Calculated properties

LaCoC [P21/c], (010) surface, 6.2 Å film | DFT (r2SCAN) | average nearest-neighbor distance ⟨d$_{NN}$⟩ 2.041 Å | geometric slab thickness excluding atomic radii 5.101 Å | shortest nearest-neighbor distance 1.730 Å
intermetallic CaYPt$_{2}$, (110) film, ~10 Å thick, indexed on the ordered crystal's axes, outermost Ca replaced by Ba | DFT (PBEsol) | average nearest-neighbor distance ⟨d$_{NN}$⟩ 2.808 Å | height difference Δz between the highest and lowest atoms 9.826 Å | minimum distance d$_{min}$ from a substitution site to any atom in the rest of the slab 3.030 Å
niobium oxide dibromide [P-1], sheet, 1-layer | r²SCAN+D3(BJ) | average nearest-neighbor distance ⟨d$_{NN}$⟩ 2.227 Å | height difference Δz between the highest and lowest atoms 4.212 Å | a 3.873 Å | cell length b 7.003 Å
CoV [Pm-3m], (110) surface, 10.1 Å film | DFT (r2SCAN) (remark: doubtful) | average nearest-neighbor distance ⟨d$_{NN}$⟩ 2.453 Å | geometric slab thickness excluding atomic radii 8.217 Å | shortest nearest-neighbor distance 2.393 Å
NbPt2 [Immm], (110) surface, 4.6 Å film | DFT (r2SCAN) | average nearest-neighbor distance ⟨d$_{NN}$⟩ 2.605 Å | geometric slab thickness excluding atomic radii 2.215 Å | shortest nearest-neighbor distance 2.605 Å
intermetallic Rh$_{2}$Ni (10-10) [P-3m1], thickness t = 6.8 Å | DFT (PBEsol) | average nearest-neighbor distance ⟨d$_{NN}$⟩ 2.488 Å | geometric slab thickness excluding atomic radii 5.832 Å | shortest nearest-neighbor distance 2.351 Å
intermetallic La$_{3}$NiSn (10-10) [P6$_{3}$/mmc], thickness t = 12.8 Å | DFT (r2SCAN) | average nearest-neighbor distance ⟨d$_{NN}$⟩ 2.874 Å | geometric slab thickness excluding atomic radii 10.98 Å | shortest nearest-neighbor distance 2.528 Å
intermetallic Y$_{2}$ZnSn (100) [P2$_{1}$/m], thickness t = 11.2 Å | DFT (r2SCAN) | average nearest-neighbor distance ⟨d$_{NN}$⟩ 2.891 Å | geometric slab thickness excluding atomic radii 9.866 Å | shortest nearest-neighbor distance 2.721 Å
Ga$_{3}$AlP$_{3}$Sb (11-20) [R3m], thickness t = 4.0 Å | hybrid DFT (HSE06) | average nearest-neighbor distance ⟨d$_{NN}$⟩ 2.332 Å | geometric slab thickness excluding atomic radii 3.095 Å | shortest nearest-neighbor distance 2.283 Å
Ti$_{3}$MoC$_{4}$ (titanium molybdenum carbide) [R-3m], (11-20) surface plane, thickness t = 7.6 Å | DFT (r2SCAN) | average nearest-neighbor distance ⟨d$_{NN}$⟩ 2.069 Å | geometric slab thickness excluding atomic radii 6.185 Å | shortest nearest-neighbor distance 1.987 Å
Cd$_{2}$ZnS$_{2}$Te (010) [Cm], thickness t = 4.1 Å | hybrid DFT (HSE06) | average nearest-neighbor distance ⟨d$_{NN}$⟩ 2.393 Å | geometric slab thickness excluding atomic radii 3.184 Å | shortest nearest-neighbor distance 2.253 Å
intermetallic LuRhSn (10-10) [P-62m], thickness t = 13.0 Å | DFT (r2SCAN) | average nearest-neighbor distance ⟨d$_{NN}$⟩ 2.756 Å | geometric slab thickness excluding atomic radii 11.32 Å | shortest nearest-neighbor distance 2.684 Å
KSmPdO$_{3}$ (potassium samarium palladium oxide) [C2/m], (100) surface plane, thickness t = 6.3 Å | DFT (PBEsol) | average nearest-neighbor distance ⟨d$_{NN}$⟩ 2.207 Å | geometric slab thickness excluding atomic radii 4.035 Å | shortest nearest-neighbor distance 1.963 Å
intermetallic V$_{2}$WCr$_{3}$ (100) [Cmmm], thickness t = 6.2 Å | DFT (r2SCAN) | average nearest-neighbor distance ⟨d$_{NN}$⟩ 2.497 Å | geometric slab thickness excluding atomic radii 4.216 Å | shortest nearest-neighbor distance 2.483 Å
Pb$_{3}$CdTe$_{4}$ (lead cadmium telluride) [R-3m], (11-20) surface plane, thickness t = 11.2 Å | DFT (r2SCAN) | average nearest-neighbor distance ⟨d$_{NN}$⟩ 2.979 Å | geometric slab thickness excluding atomic radii 9.335 Å | shortest nearest-neighbor distance 2.769 Å
La2MnNiO6 [P21/c], (010) surface, 8.1 Å film | hybrid DFT (HSE06) | average nearest-neighbor distance ⟨d$_{NN}$⟩ 1.974 Å | geometric slab thickness excluding atomic radii 7.482 Å | shortest nearest-neighbor distance 1.788 Å
intermetallic CaNi$_{2}$Cu$_{4}$ (101) [I4/mmm], thickness t = 7.6 Å | DFT (r2SCAN) | average nearest-neighbor distance ⟨d$_{NN}$⟩ 2.410 Å | geometric slab thickness excluding atomic radii 5.968 Å | shortest nearest-neighbor distance 2.328 Å
In$_{3}$GaAs$_{2}$Sb$_{2}$ [Fmm2] | DFT (PBEsol) | average nearest-neighbor distance ⟨d$_{NN}$⟩ 2.597 Å | a 8.748 Å | cell length b 8.794 Å | unit-cell parameter c 12.40 Å | avg. distance from Ga to its 4 NNs 2.567 Å | avg. distance from In to its 4 NNs 2.729 Å
IrBiO$_{4}$ (iridium bismuth oxide), (001) film, ~7 Å thick, indexed on the ordered crystal's axes, outermost Bi replaced by P | DFT (PBEsol) | average nearest-neighbor distance ⟨d$_{NN}$⟩ 1.778 Å | height difference Δz between the highest and lowest atoms 7.138 Å | minimum distance d$_{min}$ from a substitution site to any atom in the rest of the slab 1.467 Å
V$_{3}$P (vanadium phosphide) [I-4], (100) surface plane, thickness t = 11.6 Å | DFT (r2SCAN) | average nearest-neighbor distance ⟨d$_{NN}$⟩ 2.319 Å | geometric slab thickness excluding atomic radii 10.56 Å | shortest nearest-neighbor distance 2.162 Å
Al$_{2}$V$_{2}$O$_{7}$ (aluminum vanadium oxide) [C2/c], (001) surface plane, thickness t = 9.7 Å | DFT (r2SCAN) | average nearest-neighbor distance ⟨d$_{NN}$⟩ 1.783 Å | geometric slab thickness excluding atomic radii 8.252 Å | shortest nearest-neighbor distance 1.732 Å
intermetallic Nb$_{2}$Au (100) [P4/nmm], thickness t = 10.1 Å | DFT (r2SCAN) | average nearest-neighbor distance ⟨d$_{NN}$⟩ 2.747 Å | geometric slab thickness excluding atomic radii 8.611 Å | shortest nearest-neighbor distance 2.650 Å
intermetallic Pt$_{8}$Ni (001) [I4/mmm], thickness t = 5.8 Å | DFT (r2SCAN) | average nearest-neighbor distance ⟨d$_{NN}$⟩ 2.675 Å | geometric slab thickness excluding atomic radii 3.844 Å | shortest nearest-neighbor distance 2.596 Å
InSe$_{3}$ (indium selenide) [P1], sheet, 2L | HSE06+D3 | average nearest-neighbor distance ⟨d$_{NN}$⟩ 2.440 Å | height difference Δz between the highest and lowest atoms 11.22 Å | mean layer spacing 6.588 Å
cobalt(II) selenide [R-3m], sheet, 1-layer | r²SCAN+rVV10 | average nearest-neighbor distance ⟨d$_{NN}$⟩ 2.263 Å | height difference Δz between the highest and lowest atoms 3.047 Å | a 3.689 Å
Cr$_{3}$Si$_{4}$ (chromium silicide) [I4/mmm], (110) surface plane, thickness t = 6.4 Å | DFT (r2SCAN) | average nearest-neighbor distance ⟨d$_{NN}$⟩ 2.405 Å | geometric slab thickness excluding atomic radii 4.531 Å | shortest nearest-neighbor distance 2.333 Å
IrPdGe (iridium palladium germanide) [P4/nmm], (100) surface plane, thickness t = 3.8 Å | DFT (r2SCAN) | average nearest-neighbor distance ⟨d$_{NN}$⟩ 2.489 Å | geometric slab thickness excluding atomic radii 2.057 Å | shortest nearest-neighbor distance 2.484 Å
TlAsSe3 [P2_1], (100) slab, 14.3 Å film | DFT (PBEsol) | average nearest-neighbor distance ⟨d$_{NN}$⟩ 2.525 Å | geometric slab thickness excluding atomic radii 13.23 Å | shortest nearest-neighbor distance 2.326 Å
Sc$_{2}$CuSe (scandium copper selenide) [Cmcm], (010) surface plane, thickness t = 10.5 Å | DFT (r2SCAN) | average nearest-neighbor distance ⟨d$_{NN}$⟩ 2.698 Å | geometric slab thickness excluding atomic radii 8.434 Å | shortest nearest-neighbor distance 2.576 Å
Th2NSbO, (100) film, about 10 Å thick, with Hf for the outermost Th | DFT (PBEsol) | average nearest-neighbor distance ⟨d$_{NN}$⟩ 2.360 Å | height difference Δz between the highest and lowest atoms 7.820 Å | minimum distance d$_{min}$ from a substitution site to any atom in the rest of the slab 1.972 Å
Pd$_{2}$Te$_{3}$ (palladium telluride) [P-3m1], (10-10) surface plane, thickness t = 3.5 Å | DFT (r2SCAN) | average nearest-neighbor distance ⟨d$_{NN}$⟩ 2.656 Å | geometric slab thickness excluding atomic radii 2.121 Å | shortest nearest-neighbor distance 2.625 Å
intermetallic Pd$_{5}$Zn$_{4}$Al (110) [P4/mmm], thickness t = 4.4 Å | DFT (r2SCAN) | average nearest-neighbor distance ⟨d$_{NN}$⟩ 2.578 Å | geometric slab thickness excluding atomic radii 2.407 Å | shortest nearest-neighbor distance 2.545 Å